Au1 Si1 Y1(10-10) surface in P-62m, No. 189, 12.0 Å thick film by GGA-PBEsol -> surface energy γ 1.69 J m⁻²
Al1 As4 B1 Ga2(010) surface in Cm, No. 8, 9.6 Å thick film by optPBE-vdW (remark: doubtful: it includes the strain energy of another functional's geometry) -> surface energy γ 0.65 J m⁻²